DFT results

Compound	Space group	Method	Width of the hyperbolic frequency range [eV]	Mean ε2 over 800–2500 nm (interband only, no Drude term)
Fe2MnGa	Immm	DFT (r2SCAN)	0.00	30
LaCoP	P63/mmc	DFT (r2SCAN)	0.00	32
BaS8Zr4	R-3m, rhombohedral	r²SCAN+rVV10	0.93	0.56
Y2PdAl	P4/mmm	DFT (r2SCAN)	0.00	20
AgMg3Zn	Cmcm, orthorhombic	DFT (r2SCAN)	0.00	42
FeNi2Si	P4/mmm, tetragonal	DFT (r2SCAN)	0.00	50
YHfPd2	R-3m	DFT (r2SCAN)	0.00	33
Ni2PdTe2	C2/c, monoclinic	DFT (r2SCAN)	0.00	34
GeLa5Te4	I4/m, tetragonal	r²SCAN+rVV10	0.00	2.5
AsBaN	C2/m, monoclinic	r²SCAN+rVV10	0.96	9.2
HfRh5Zn4	P4/mmm, tetragonal	DFT (r2SCAN)	0.00	28
Sc2RhGa2	C2/m	DFT (r2SCAN)	0.00	33